Computed values

Task: estimate the r2SCAN+U result for SrZnNi(PO4)2 in #2 (temperature: 300 K).
Answer: median mean free path of heat carriers 36 nm, median speed of heat-carrying phonons 3.0 km s⁻¹ and median relaxation time of heat-carrying phonons 9.3 ps

Q: What does r2SCAN+U give for Y2NiCoO6 (yttrium nickel cobalt oxide) in #14 (temperature: 600 K)?
A: The 50% thermal conductivity accumulation frequency is 83 cm^-1 and the 90% thermal conductivity accumulation frequency is 245 cm^-1.

Task: estimate the r2SCAN+rVV10 result for Sr2Ca3Bi2Cu4O12 in I4/mmm (remark: has imaginary modes; may be too low, without LO-TO splitting).
Answer: ω_max 680 cm^-1

Q: What does r2SCAN meta-GGA give for Ti6Sn2As (titanium tin arsenide) in #189?
A: The ρa(300 K) is 140 micro-ohm cm and the resistivity ρc at T = 300 K is 26 micro-ohm cm.

Task: estimate the r2SCAN meta-GGA result for SrZrWO6 (strontium zirconium tungsten oxide) in #163 (temperature: 300 K).
Answer: upper cut-off frequency enclosing 50% of the integrated spectral thermal conductivity κ(ω) for 100 nm grains 60 cm^-1 and upper cut-off frequency enclosing 90% of the integrated spectral thermal conductivity κ(ω) for 100 nm grains 228 cm^-1

Task: estimate the r2SCAN meta-GGA result for MgInGaF6 (magnesium indium gallium fluoride) in #149.
Answer: theoretical lowest direct bandgap 4.34 eV

Q: What does r2SCAN+rVV10 give for Sc2Te3 (scandium telluride) in #11 (temperature: 300 K)?
A: The κ-weighted median phonon group velocity for transport along the least conductive direction is 1.2 km s⁻¹ and the median lifetime of phonons carrying heat along the worst-conducting direction is 35 ps.

Task: estimate the r2SCAN meta-GGA result for K5La4Si4O16F in #82 (temperature: 300 K).
Answer: κL along a 1.7 W m⁻¹ K⁻¹, lattice thermal conductivity κl in the b direction 1.7 W m⁻¹ K⁻¹ and LTC along the c-axis 2.1 W m⁻¹ K⁻¹

Q: What does r2SCAN+U give for Fe(SeO4)F in #15?
A: The nearest-neighbour bond length d(Se–O) is 1.64 Å and the nearest-neighbour bond length d(Fe–F) is 1.95 Å.

Task: estimate the HSE06 with spin–orbit coupling result for n-type carriers in cubic antiperovskite Ca3PN.
Answer: Seebeck coefficient S at T = 900 K and doping concentration 1e+18 cm⁻³ -586 μV K⁻¹, Seebeck coefficient S at T = 900 K and doping concentration 1e+19 cm⁻³ -389 μV K⁻¹, Seebeck coefficient S at T = 900 K and doping concentration 1e+20 cm⁻³ -202 μV K⁻¹ and Seebeck coefficient S at T = 900 K and doping concentration 1e+21 cm⁻³ -70 μV K⁻¹

Task: estimate the r2SCAN meta-GGA result for hexagonal CrSi2.
Answer: Fröhlich α (electrons) 0.282, stabilisation energy of the electron polaron 16 meV, polaron effective mass m*p (electron) 0.98 mₑ, Fröhlich coupling constant α for holes 0.318, hole polaron stabilization energy 19 meV and effective mass of the hole polaron 1.3 mₑ

Task: estimate the r2SCAN meta-GGA result for zircon-type CeSiO4 (temperature: 600 K).
Answer: κL along a 5.1 W m⁻¹ K⁻¹, lattice thermal conductivity κl in the b direction 5.1 W m⁻¹ K⁻¹ and LTC along the c-axis 6.4 W m⁻¹ K⁻¹

Task: estimate the r2SCAN+rVV10 result for CoTe2 (cobalt telluride) in #164.
Answer: nearest-neighbour bond length d(Co–Te) 2.53 Å

Task: estimate the HSE06 with spin–orbit coupling result for valence-band holes in Ba3CaO4 (barium calcium oxide) in #38.
Answer: maximum PF/τ at 300 K 26 ×10¹⁰ W/(m K² s), maximum PF/τ at 600 K 65 ×10¹⁰ W/(m K² s) and maximum PF/τ at 900 K 100 ×10¹⁰ W/(m K² s)

Task: estimate the r2SCAN meta-GGA result for Sr4Hf3SnO12 (strontium hafnium tin oxide) in #2 (temperature: 300 K).
Answer: median mean free path of heat carriers 26 nm, median speed of heat-carrying phonons 2.9 km s⁻¹ and median relaxation time of heat-carrying phonons 8.4 ps

Q: What does r2SCAN meta-GGA give for KNdPdO3 (potassium neodymium palladium oxide) in #12?
A: The root-mean-square displacement of K along one axis at 298 K is 0.112 Å, the root-mean-square displacement of Nd along one axis at 298 K is 0.076 Å, the root-mean-square displacement of Pd along one axis at 298 K is 0.068 Å and the root-mean-square displacement of O along one axis at 298 K is 0.092 Å.